{"compound": "Tb2Au2Sn", "space_group": "P4/mbm", "method": "r²SCAN", "width of hyperbolic range [eV]": 0.00, "mean interband ε2 from 800 to 2500 nm": 37}
{"compound": "monoclinic Au₈Ga₂Ge", "space_group": "C2/m", "method": "r²SCAN", "width of hyperbolic range [eV]": 0.00, "mean interband ε2 from 800 to 2500 nm": 67}
{"compound": "monoclinic AuIn₃Sn", "space_group": "C2/m", "method": "r²SCAN", "width of hyperbolic range [eV]": 0.00, "mean interband ε2 from 800 to 2500 nm": 77}
{"compound": "tetragonal Sc₅Ir₄Ag", "space_group": "P4/mmm", "method": "r²SCAN", "width of hyperbolic range [eV]": 0.00, "mean interband ε2 from 800 to 2500 nm": 53}
{"compound": "tetragonal Ba₂Au₄Ge₃Bi", "space_group": "P4̄m2", "method": "r²SCAN", "width of hyperbolic range [eV]": 0.00, "mean interband ε2 from 800 to 2500 nm": 30}
{"compound": "monoclinic SrNiSn", "space_group": "C2/m", "method": "r²SCAN", "width of hyperbolic range [eV]": 0.00, "mean interband ε2 from 800 to 2500 nm": 26}
{"compound": "La2ScPd4Al3", "space_group": "P-4m2", "method": "r²SCAN", "width of hyperbolic range [eV]": 0.00, "mean interband ε2 from 800 to 2500 nm": 41}
{"compound": "tetragonal Y₂Ni₄RhSi₃", "space_group": "P4̄m2", "method": "r²SCAN", "width of hyperbolic range [eV]": 0.00, "mean interband ε2 from 800 to 2500 nm": 33}